With DD-RSH-CAM, we obtain for substitutional molybdenum on the zirconium site in ferroelectric orthorhombic zirconium dioxide (remark: further charges may be stable) a PL band width W(300 K) for electron capture by the +1 state of 0.71 eV.
Calculations on Te vacancy in Ag2Ga2TeS3 (C2) with r2SCAN with HSE06 band edges yield a luminescence band width at room temperature for capture of a hole by the defect with charge -1 of 0.27 eV.